- w-Al₀.₆₇Sc₀.₃₃N:La with La at 16.7% of cation sites, (0001) thin film under -2% biaxial strain, one quasirandom Al₂₄Sc₁₆La₈N₄₈ supercell: r²SCAN+rVV10 (remark: this method missed its lab check) piezoelectric coupling coefficient k_t^2 7.9 %
- the reaction cyclo[C(CHCH)CCCHCH]* + O* → cyclo[C(CHC)CCCHCH]* + OH* on Ru(10-15): harmonic transition-state theory on rev-vdW-DF2 (remark: this method missed its lab check on barriers) log10 of the site-normalized forward rate constant in s⁻¹ at unit coverages, 200 °C -0.5, log10 of the site-normalized forward rate constant in s⁻¹ at unit coverages, 300 °C 1.9, log10 of the site-normalized forward rate constant in s⁻¹ at unit coverages, 400 °C 3.6, log10 of the reverse rate coefficient in s⁻¹ per surface site at 300 °C, for unit coverages of the reacting species 2.7
- aminated monoclinic HfO₂(001), with 3.8 bridging NH₂ and 3.8 bridging OH per nm², etch step *Hf + *NH2 + HF(g) + NH3(g) → *Hf-F + NH3(g) + NH3(g) (HF turning NH2 into NH3, with NH3 as the proton's relay), surface area of 1.06 nm² per cell: transition-state theory on rev-vdW-DF2//r²SCAN+rVV10 (remark: not checked against measurements; a lower path may exist; the products lie above the transition state; the surface is metastable, as it has a lower form) log10 k (k in s⁻¹) at 25 °C, starting from the adsorbed state 11.2, log10 k (k in s⁻¹) at 250 °C, starting from the adsorbed state 11.7, log10 k (k in s⁻¹) at 600 °C, starting from the adsorbed state 11.9
- P21/c HfO₂ with N substituting on 9.38% of anion sites, charge-balanced by O vacancies at 4.69% site concentration, Hf₃₂O₅₅N₆ supercell, cell shape and volume relaxed to zero stress: DFT (r2SCAN) (remark: not checked against measurements) energy relative to the polar o-phase (Pca2_1) -55.0 meV per formula unit
- gaseous TiCp(NH2)3, name: triamido(cyclopentadienyl)titanium: ωB97M-V//ωB97X-D3(BJ) cation relaxation energy (E_rearranged − E_neutral geometry) -0.84 eV
- gaseous IrF4, name: iridium tetrafluoride: binary-encounter-Bethe (BEB) theory on Hartree-Fock orbitals with an ωB97M-V threshold (remark: not checked against measurements; Hartree-Fock's electronic state may differ from DFT's) electron-impact total ionization cross section (TICS) at 200 eV 6.99 Å², electron-impact total ionization cross section (TICS) at 500 eV 4.73 Å², electron-impact total ionization cross section (TICS) at 1000 eV 3.04 Å²
- gas-phase ion-pair formation e⁻ + BMe(NMe2)2 → BMe(NMe2)⁺ + NMe2⁻ + e⁻: B2GP-PLYP-D3(BJ)//ωB97X-D3(BJ) (remark: not checked against measurements) thermochemical onset at 0 K 9.74 eV
- bare (0001) face of beta-Si₃N₄, surface N atom (bonded to H and 2 Si; 0.3 Å below the adsorbate-free surface's top heavy atom) beside reacted CH4 (split into CH3 (on Si) and H (on N)), areal coverage of 0.67 per square nanometer: HSE06 ΔSCF on r²SCAN+rVV10 geometries (remark: its lab check passed, but had no case like this; the surface is metastable, as it has a lower form; other products may be lower) N 1s core-level binding energy (CLBE, from the surface's pre-adsorption vacuum level, aligned to one measured peak) 404.35 eV, nitrogen 1s core-electron binding energy shift (ΔCEBE) from the same level in the substrate 1.69 eV
- reaction of water with Si(CH₂SiH₃)F₂–CH₂SiH₃ (model compound for SiC or SiCO) that cleaves the Si–C linkage in aqueous solution, competing associative path, not the lowest found, 3 extra explicit waters, pure water: ωB97M-V/SMD//B3LYP-D4 (remark: this method missed its lab check) overall free-energy barrier ΔG‡ (25 °C, largest climb from the reactants or any earlier minimum) 172.9 kJ/mol
- gaseous AgCl(PMe3), name: chloro(trimethylphosphine)silver: binary-encounter-Bethe (BEB) theory on Hartree-Fock orbitals with an ωB97M-V threshold (remark: not checked against measurements; Hartree-Fock's electronic state may differ from DFT's) electron-impact total ionization cross section (TICS) at 70 eV 20.1 Å², electron-impact total ionization cross section (TICS) at 100 eV 19.5 Å², electron-impact total ionization cross section (TICS) at 200 eV 15.6 Å², electron-impact total ionization cross section (TICS) at 500 eV 9.24 Å², electron-impact total ionization cross section (TICS) at 1000 eV 5.63 Å²
- NH₂-terminated α-cristobalite SiO₂(101) (4.9 NH₂/nm²), band of the N-H stretch of weakly hydrogen-bonded NH bonded to two Si (one mode per cell) at the reacting site after the step N-H* + SiMe3(NMe2) → N-SiMe3* + HNMe2, in-plane cell area of 1.6 nm²: rev-vdW-DF2 (remark: not checked against measurements; one of several forms of this termination; the product may have lower forms) out-of-plane IR intensity per cell 4.6 km/mol
- Nb (space group Im-3m), Sn on Nb's site at the coherent twin boundary on (112), after sliding sideways from the ideal structure: RPBE on r²SCAN geometries (remark: not checked against measurements; the reference site may not be converged) segregation energy at the site closest to the fault plane (negative = bound) -0.054 eV
- CHCHC(C)O adsorbed on Mo(321): rev-vdW-DF2 nearest-neighbour C_ads–Mo_surf distance 2.04 angstrom, nearest-neighbour O_ads–Mo_surf distance 2.16 angstrom, nearest-neighbour H_ads–Mo_surf distance 2.08 angstrom, longest C-C bond length in the adsorbate 1.47 angstrom, length of the C–O bond in the adsorbed state 1.39 angstrom, longest C-H bond length in the adsorbate 1.14 angstrom
- zinc-blende BN, H replacing N, charge state +1, 1 unpaired electron, free-carrier scattering neglected, defect concentration 1 × 10²⁰ cm⁻³: HSE06 (partly with r²SCAN force constants) + T-matrix and Boltzmann transport (remark: the same calculation in r2SCAN missed its lab check on dopants that give free carriers; the defect's scattering is probably a little low; leaves out scattering by the defect's spin or reorientation; from a small supercell, whose images affect the defect strongly) loss of lattice thermal conductivity (LTC) at room temperature 68 %, additional thermal resistivity at room temperature 2.3 m K/kW
- hydroxylated m-ZrO₂(1̄11) with 4.5 × 10¹⁴ bridging OH/cm², reaction [C6H5N]H* + Hf(NMe2)4 → [C6H5N]Hf(NMe2)3* + HNMe2 (Hf(NMe2)4 = tetrakis(dimethylamido)hafnium) at a full inhibitor layer of aniline (bound by aniline + OH* → C6H6N* + H2O; 2.3 per nm²), less one molecule per cell,, A = 1.33 nm² per cell: optB88-vdW//r²SCAN+rVV10 (remark: not checked against measurements) E(adsorbed products) − E(separated reactants) -2.15 eV, ΔE_rxn (separated reactants → separated products) -2.58 eV
- clean Sb-terminated Si(001)-(2×1), reaction N (adatom) + Sb (top layer) → N (top layer) + Sb (adatom) (an adatom's exchange into the top layer), A = 2.36 nm² per surface cell: RPBE//r²SCAN+rVV10 (remark: not checked against measurements) activation energy from an intermediate 0.43 eV, reverse activation energy 2.41 eV
- TiI₃(ads) → TiI₂(ads) + I(ads) on C54-TiSi₂(131) (Si/Ti termination, a < b < c): harmonic transition-state theory on r²SCAN+rVV10//rev-vdW-DF2 (remark: the same calculation in rev-vdW-DF2 missed its lab check on barriers) log₁₀ of the forward rate constant k_f (s⁻¹) at 200 °C 10.9, log₁₀ of the forward rate constant k_f (s⁻¹) at 300 °C 11.2, log₁₀ of the forward rate constant k_f (s⁻¹) at 400 °C 11.4, log10 of the reverse rate coefficient in s⁻¹ per surface site at 300 °C, for unit coverages of the reacting species 8.9
- ZrCuGe (space group Pnma), r2SCAN structure, axes b < a < c: r²SCAN + Boltzmann transport with a constant relaxation time (remark: this method missed its lab check on Hall coefficients for a constant mean free path) ordinary Hall coefficient R_0 at 295 K in a weak field parallel to a (negative for electron-like carriers) 4.34 ×10⁻¹⁰ m³/C, ordinary Hall coefficient R_0 at 295 K in a weak field parallel to b (negative for electron-like carriers) 3.51 ×10⁻¹⁰ m³/C, low-field ordinary R_H (295 K, H ∥ c) 2.98 ×10⁻¹⁰ m³/C, ordinary R_H at 295 K (low-field limit, directional average, negative if electron-like) 3.61 ×10⁻¹⁰ m³/C
- Ba + Au system (two neutral atoms in free space), lowest electronic state found, head-on collision, vs. center-of-mass energy: scalar-relativistic Hartree-Fock (remark: not checked against measurements) minimum approach distance at an energy of 1000 eV 0.783 angstrom, minimum approach distance at an energy of 3000 eV 0.576 angstrom
- In₃AlAs₄ (space group P4̄3m, No. 215), Ti replacing Al, ordered alloy: DD-RSH-CAM (remark: this method missed its lab check) upper limit of the stable charge-state range 1 e, lowest stable net charge 0.00 e
- freestanding rutile-type TiO₂ (P42/mnm) nanosheet with (001) faces and a thickness of 10 cation layers, lattice relaxed parallel to the surface, original as-cut areas, both faces bare: r²SCAN+rVV10 (remark: not checked against measurements) effective CN in cation plane 1, numbered from the surface inward and averaged over both faces 3.9, effective CN in cation plane 2, numbered from the surface inward and averaged over both faces 4.8, effective CN in cation plane 3, numbered from the surface inward and averaged over both faces 5.2, effective CN in cation plane 4, numbered from the surface inward and averaged over both faces 5.4, effective CN in cation plane 5, numbered from the surface inward and averaged over both faces 5.5
- gas-phase dissociative ionization e⁻ + Zr(MeCp)Me(OMe) → Zr(MeCp)Me + OCH3⁺ (rearranged) + 2 e⁻: r²SCAN-D4//ωB97X-D3(BJ) (remark: not checked against measurements) thermochemical onset at 0 K 12.34 eV
- 4H-SiC, N in an interstitial position, 4H polytype, charge +2, spin 1/2, about Cs symmetry, nucleus: Si with 3 C at 1.83 to 1.86 Å and 1 N at 1.84 Å, 1.84 Å from the atom with the most spin, mean of 2 alike: PBEsol on HSE06 geometries (remark: the isotropic part lacks core polarization) A_iso(²⁹Si) 5.55 MHz, anisotropic ²⁹Si hyperfine constant b (A∥ = a + 2b) -0.47 MHz
- amorphous In-Zn oxide (In:Zn = 1:2), Zn atom (bonded to 4 O; 3.43 Å from the defect) at interstitial H (charge -1; as H on metal; nearest metals Zn at 1.6 Å, Zn at 1.8 Å, Zn at 2.3 Å, Zn at 3.1 Å and In at 3.3 Å): DFT (r2SCAN) (remark: such values missed their lab check; a learned potential made the glass; usually not the lowest form at this charge; includes a lasting rearrangement of the glass) C_Q(⁶⁷Zn) 12.1 MHz, η (EFG) 0.80
- InGaZnO₄ (space group P2/m, No. 10), vacant Zn site, Ga and Zn ordered in rows, charge -1, spin 1/2, about Cs symmetry, nucleus: Ga with 5 O at 1.85 to 2.18 Å, 4.46 Å from the atom with the most spin, mean of 2 alike: DD-PBE0 on HSE06 geometries (remark: this charge is never the stable one; the isotropic part lacks core polarization) isotropic hf interaction constant a of ⁶⁹Ga -6.28 MHz, ⁶⁹Ga anisotropic hyperfine parameter b (A∥ = a + 2b) 0.40 MHz
- HCl adsorbed on Al/Ir-terminated IrAl(110): rev-vdW-DF2 (remark: this method missed its lab check on binding energies) Gibbs free energy change on adsorption (harmonic) at 200 °C and 10 Pa 0.68 eV, Gibbs free energy change on adsorption (harmonic) at 300 °C and 10 Pa 0.88 eV, Gibbs free energy change on adsorption (harmonic) at 400 °C and 10 Pa 1.07 eV
- hexagonal La₂O₃, Ge replacing La, in the q = -1 charge state: DFT (r2SCAN) (remark: such values missed their lab check, which had only other elements) initial-state La 3d BE shift vs. the perfect crystal (avg. of 2 atoms, 3.4 Å from defect center) -0.02 eV, initial-state La 3d BE shift vs. the perfect crystal (avg. of 2 atoms, 3.5 Å from defect center) -0.09 eV, initial-state shift in La 3d core-electron binding energy (ΔCEBE) from its perfect-crystal value, for a single atom 3.8 Å from the defect center 0.22 eV, initial-state La 3d BE shift vs. the perfect crystal (avg. of 2 atoms, 3.9 Å from defect center) 0.08 eV
- SiH(GeH₃)₂–GeH₃ + H2O (aqueous Si–Ge cleavage, SiGe cluster model), pure water, 3 explicit water molecules added, via the associative pathway: ωB97M-V/SMD//B3LYP-D4 (remark: this method missed its lab check; in ωB97M-V/SMD it lies below a neighboring minimum, so is no barrier from that side) relative Gibbs free energy of TS1 (Si-O bond forming and 2 H transfers, 25 °C, separated reactants set to zero) 118.6 kJ/mol, free energy of the second transition state (Si–Ge bond breaking) relative to the isolated reactants at 25 °C 119.4 kJ/mol
- oxygen vacancy (V_O) close to the interface between amorphous Al₂O₃ and amorphous InGa₃Zn₂O₈, 0.7 Å into the amorphous Al2O3 from interface 1, total charge 0, reaction: the O vacancy + H2 → 2 H on its cations: r²SCAN+rVV10 (remark: one path at one site in one model; the reactants have a lower arrangement; not checked against measurements) E_IS − E(site⁰) − E(H₂, gas) 0.88 eV
- the gas-phase reaction [Ca(OH)2]2 → 2 Ca(OH)2: a collision-limit estimate on PBE0-D3(BJ) (remark: not checked against measurements) log10 of an upper bound on the high-pressure rate constant in s⁻¹ at 200 °C -10.4, log10 of an upper bound on the high-pressure rate constant in s⁻¹ at 300 °C -5.6, log10 of an upper bound on the high-pressure rate constant in s⁻¹ at 400 °C -2.2
- (101̄4) MgCl₂ surface, reaction Mg* + 2 Cl* + pyridine(g) → Mg vacancy + MgCl2(py)(g) (py = pyridine) at a top Mg atom (originally bonded to 5 Cl), surface area of 1.56 nm² per cell: ωB97M-V//r²SCAN+rVV10 (remark: not checked against measurements) energy change of the overall reaction per etched atom 1.90 eV
- pre-reaction complex of the gas-phase addition MoO₂Cl₂ + NH₃ → MoO(NH₂)(OH)Cl₂, singlet state: PW6B95-D3(BJ)//ωB97X-D3(BJ) (remark: not checked against measurements) 298 K enthalpy referenced to the isolated reactants -63.9 kJ/mol